Computed values

non-crystalline In-Ga oxide of metal composition In:Ga = 1:1, O atom (bonded to 1 In and 2 Ga at 1.78 to 2.05 Å), pristine structure from quench run 1 / LAK on r2SCAN geometries (remark: such values missed their lab check; a learned potential made the glass) / nuclear quadrupole coupling constant C_Q of ¹⁷O: -4.11 MHz
amorphous mixed oxide of indium, gallium and zinc in the atomic proportions 2:1:2, O atom (of a hydroxyl; neighbours Zn at 2.08 Å (which has 5 O), In at 2.29 Å (4 O); H at 0.967 Å; 0.97 Å from the defect) at interstitial H (charge -1; as a hydroxyl; nearest metals Zn at 2.5 Å, In at 2.7 Å, Ga at 2.7 Å, Ga at 2.9 Å and Ga at 3.0 Å) / HSE06 on r2SCAN geometries (remark: such values missed their lab check; a learned potential made the glass; it may ionize in a larger cell; metals trap two of the electrons, and in HSE06 such forms are almost never as stable as charge +1; includes a lasting rearrangement of the glass) / nuclear quadrupole coupling constant C_Q of ¹⁷O: -6.87 MHz / η (EFG): 0.30
amorphous mixed oxide of indium, gallium and zinc in the atomic proportions 3:1:2, O atom (bonded to 1 In and 2 Zn; 3.49 Å from the defect) at an O vacancy holding one H (charge +1; as H on metal; the missing O was bonded to 3 In and 1 Ga; nearest metals In at 2.0 Å, In at 2.2 Å, In at 2.3 Å, Ga at 2.8 Å and Zn at 3.2 Å) / HSE06 on r2SCAN geometries (remark: such values missed their lab check; a learned potential made the glass) / nuclear quadrupole coupling constant C_Q of ¹⁷O: 4.52 MHz
amorphous mixed oxide of indium, gallium and zinc in the atomic proportions 5:1:3, O atom (bonded to 2 In and 1 Zn at 1.92 to 2.06 Å), pristine structure from quench run 4 / r²SCAN (remark: such values missed their lab check; a learned potential made the glass) / nuclear quadrupole coupling constant C_Q of ¹⁷O: 4.62 MHz / η (EFG): 0.47
InGaZnO4 in the amorphous phase, O atom (bonded to 2 In and 1 Zn at 1.93 to 2.12 Å), pristine structure from quench run 2 / HSE06 on r2SCAN geometries (remark: such values missed their lab check; a learned potential made the glass) / nuclear quadrupole coupling constant C_Q of ¹⁷O: 5.43 MHz
non-crystalline Ga-Zn oxide of metal composition Ga:Zn = 5:1, O atom (bonded to 2 Ga and 1 Zn at 1.79 to 1.93 Å), pristine structure from quench run 1 / LAK on r2SCAN geometries (remark: such values missed their lab check; a learned potential made the glass) / nuclear quadrupole coupling constant C_Q of ¹⁷O: 4.16 MHz
amorphous mixed oxide of indium, gallium and zinc in the atomic proportions 1:1:4, O atom (bonded to 1 In, 1 Ga and 1 Zn; to 1 In, 2 Ga and 1 Zn without the defect; 3.97 Å from the defect) at interstitial H (charge -1; as a hydroxyl; nearest metals Ga at 2.4 Å, Zn at 2.5 Å, Zn at 2.6 Å, Ga at 2.8 Å and Ga at 3.0 Å) / HSE06 on r2SCAN geometries (remark: such values missed their lab check; a learned potential made the glass; it may ionize in a larger cell; metals trap two of the electrons, and in HSE06 such forms are almost never as stable as charge +1) / nuclear quadrupole coupling constant C_Q of ¹⁷O: 4.03 MHz
amorphous mixed oxide of indium, gallium and zinc in the atomic proportions 2:1:1, O atom (bonded to 3 In and 1 Zn at 1.96 to 2.42 Å), pristine structure from quench run 6 / LAK on r2SCAN geometries (remark: such values missed their lab check; a learned potential made the glass) / nuclear quadrupole coupling constant C_Q of ¹⁷O: 3.06 MHz
amorphous mixed oxide of indium, gallium and zinc in the atomic proportions 3:1:1, O atom (bonded to 2 In and 2 Zn; 3.40 Å from the defect) at interstitial H (charge +1; as a hydroxyl; nearest metals Zn at 2.4 Å, Zn at 2.4 Å, In at 2.6 Å, Zn at 2.8 Å and Zn at 2.9 Å) / r²SCAN (remark: such values missed their lab check; a learned potential made the glass) / nuclear quadrupole coupling constant C_Q of ¹⁷O: 4.90 MHz / η (EFG): 0.03
In2O3 in the amorphous phase, O atom (bonded to 3 In; 3.04 Å from the defect) at interstitial H (charge -1; as a hydroxyl; nearest metals In at 2.6 Å, In at 2.7 Å, In at 3.0 Å, In at 3.2 Å and In at 3.2 Å) / HSE06 on r2SCAN geometries (remark: such values missed their lab check; a learned potential made the glass; it may ionize in a larger cell; metals trap two of the electrons, and in HSE06 such forms are almost never as stable as charge +1; includes a lasting rearrangement of the glass) / nuclear quadrupole coupling constant C_Q of ¹⁷O: 4.34 MHz
amorphous mixed oxide of indium, gallium and zinc in the atomic proportions 1:1:2, O atom (bonded to 2 In and 1 Ga at 1.81 to 2.10 Å), pristine structure from quench run 6 / HSE06 on r2SCAN geometries (remark: such values missed their lab check; a learned potential made the glass) / nuclear quadrupole coupling constant C_Q of ¹⁷O: 4.64 MHz
non-crystalline In-Zn oxide of metal composition In:Zn = 5:1, O atom (bonded to 4 In at 2.08 to 2.27 Å), pristine structure from quench run 2 / r²SCAN (remark: such values missed their lab check; a learned potential made the glass) / nuclear quadrupole coupling constant C_Q of ¹⁷O: 2.41 MHz / η (EFG): 0.24
non-crystalline Ga-Zn oxide of metal composition Ga:Zn = 1:2, O atom (bonded to 2 Ga and 1 Zn; 2.38 Å from the defect) at an O vacancy (charge +2; the missing O was bonded to 4 Zn; nearest metals Zn at 2.2 Å, Zn at 2.6 Å, Zn at 3.0 Å, Ga at 3.1 Å and Zn at 3.2 Å) / HSE06 on r2SCAN geometries (remark: such values missed their lab check; a learned potential made the glass) / nuclear quadrupole coupling constant C_Q of ¹⁷O: 4.28 MHz
amorphous mixed oxide of indium, gallium and zinc in the atomic proportions 4:1:1, O atom (bonded to 4 In; 3.01 Å from the defect) at an O vacancy (charge +2; the missing O was bonded to 3 In and 1 Zn; nearest metals In at 2.4 Å, In at 2.4 Å, In at 2.5 Å, Zn at 2.5 Å and Zn at 3.2 Å) / LAK on r2SCAN geometries (remark: such values missed their lab check; a learned potential made the glass) / nuclear quadrupole coupling constant C_Q of ¹⁷O: 0.74 MHz
amorphous mixed oxide of indium, gallium and zinc in the atomic proportions 1:4:1, O atom (bonded to 3 Ga; 2.90 Å from the defect) at an O vacancy holding one H (charge +1; as H on metal; the missing O was bonded to 3 Ga; nearest metals Ga at 1.8 Å, Ga at 2.0 Å, Ga at 2.1 Å, Ga at 2.8 Å and Ga at 3.4 Å) / r²SCAN (remark: such values missed their lab check; a learned potential made the glass) / nuclear quadrupole coupling constant C_Q of ¹⁷O: 6.12 MHz / η (EFG): 0.21
amorphous mixed oxide of indium, gallium and zinc in the atomic proportions 4:2:3, O atom (bonded to 2 In and 1 Zn at 1.90 to 2.19 Å), pristine structure from quench run 3 / LAK on r2SCAN geometries (remark: such values missed their lab check; a learned potential made the glass) / nuclear quadrupole coupling constant C_Q of ¹⁷O: 3.63 MHz
amorphous In-Zn oxide (In:Zn = 1:3), O atom (bonded to 2 In and 2 Zn; to 3 In and 1 Zn without the defect; 2.17 Å from the defect) at an O vacancy holding one H (charge -1; as H on metal; the missing O was bonded to 3 In and 1 Zn; nearest metals In at 1.7 Å, Zn at 2.0 Å, Zn at 2.2 Å, Zn at 2.7 Å and Zn at 3.0 Å) / LAK on r2SCAN geometries (remark: such values missed their lab check; a learned potential made the glass; it may ionize in a larger cell; metals trap two of the electrons, and in HSE06 such forms are almost never as stable as charge +1) / nuclear quadrupole coupling constant C_Q of ¹⁷O: 3.77 MHz
amorphous In-Ga-Zn oxide (In:Ga:Zn = 1:2:1), O atom (bonded to 2 In and 2 Ga at 1.88 to 2.41 Å), defect-free, quenched sample 2 / r²SCAN (remark: such values missed their lab check; a learned potential made the glass) / nuclear quadrupole coupling constant C_Q of ¹⁷O: 3.46 MHz / η (EFG): 0.66
amorphous In-Ga-Zn oxide (In:Ga:Zn = 5:1:6), O atom (bonded to 2 In and 1 Zn; to 2 In and 2 Zn without the defect; 2.73 Å from the defect) at an O vacancy holding one H (charge -1; as H on metal; the missing O was bonded to 2 In and 2 Zn; nearest metals In at 1.6 Å, In at 1.9 Å, In at 2.5 Å, Zn at 2.5 Å and Zn at 2.8 Å) / LAK on r2SCAN geometries (remark: such values missed their lab check; a learned potential made the glass; it may ionize in a larger cell; metals trap two of the electrons, and in HSE06 such forms are almost never as stable as charge +1; includes a lasting rearrangement of the glass) / nuclear quadrupole coupling constant C_Q of ¹⁷O: 2.36 MHz
amorphous mixed oxide of indium, gallium and zinc in the atomic proportions 1:3:2, O atom (bonded to 1 In, 1 Ga and 2 Zn; 2.58 Å from the defect) at interstitial H (charge -1; as H on metal; nearest metals Zn at 1.8 Å, In at 1.9 Å, Ga at 2.7 Å, In at 3.2 Å and Ga at 3.2 Å) / r²SCAN (remark: such values missed their lab check; a learned potential made the glass; usually not the lowest form at this charge) / nuclear quadrupole coupling constant C_Q of ¹⁷O: 1.41 MHz / η (EFG): 0.48
amorphous mixed oxide of indium, gallium and zinc in the atomic proportions 2:3:1, O atom (bonded to 2 In and 1 Ga; 3.43 Å from the defect) at interstitial H (charge -1; as a hydroxyl; nearest metals Zn at 2.5 Å, Ga at 2.6 Å, In at 2.8 Å, In at 2.9 Å and In at 3.0 Å) / r²SCAN (remark: such values missed their lab check; a learned potential made the glass; metals trap two of the electrons, and in HSE06 such forms are almost never as stable as charge +1; includes a lasting rearrangement of the glass) / nuclear quadrupole coupling constant C_Q of ¹⁷O: 4.91 MHz / η (EFG): 0.65
amorphous mixed oxide of indium, gallium and zinc in the atomic proportions 2:1:3, O atom (bonded to 1 In, 1 Ga and 1 Zn; 2.82 Å from the defect) at an O vacancy holding one H (charge -1; as H on metal; the missing O was bonded to 2 In, 1 Ga and 1 Zn; nearest metals In at 2.1 Å, Zn at 2.1 Å, Ga at 2.1 Å, In at 2.2 Å and Zn at 3.3 Å) / r²SCAN (remark: such values missed their lab check; a learned potential made the glass; metals trap two of the electrons, and in HSE06 such forms are almost never as stable as charge +1; includes a lasting rearrangement of the glass; the sign means little, as η is near 1) / nuclear quadrupole coupling constant C_Q of ¹⁷O: -2.69 MHz / η (EFG): 0.96
non-crystalline Ga-Zn oxide of metal composition Ga:Zn = 1:1, O atom (bonded to 2 Ga and 1 Zn; 3.82 Å from the defect) at interstitial H (charge -1; as a hydroxyl; nearest metals Zn at 2.3 Å, Ga at 2.3 Å, Ga at 2.5 Å, Ga at 3.2 Å and Zn at 3.3 Å) / r²SCAN (remark: such values missed their lab check; a learned potential made the glass; it may ionize in a larger cell; metals trap two of the electrons, and in HSE06 such forms are almost never as stable as charge +1; includes a lasting rearrangement of the glass) / nuclear quadrupole coupling constant C_Q of ¹⁷O: 4.18 MHz / η (EFG): 0.82
non-crystalline In-Ga oxide of metal composition In:Ga = 2:1, O atom (bonded to 1 In and 3 Ga; 3.82 Å from the defect) at an O vacancy (charge +2; the missing O was bonded to 3 In and 1 Ga; nearest metals In at 2.1 Å, Ga at 2.1 Å, In at 2.4 Å, In at 2.7 Å and Ga at 3.1 Å) / r²SCAN (remark: such values missed their lab check; a learned potential made the glass) / nuclear quadrupole coupling constant C_Q of ¹⁷O: -2.71 MHz / η (EFG): 0.66